formula; symmetry; theory; bulk modulus [GPa]
MgWMoN4; No. 10; r²SCAN; 300